- Sr2CaO3 [#164]: r2SCAN meta-GGA reaction energy for sulfidation by H2S -1.19 eV per H₂S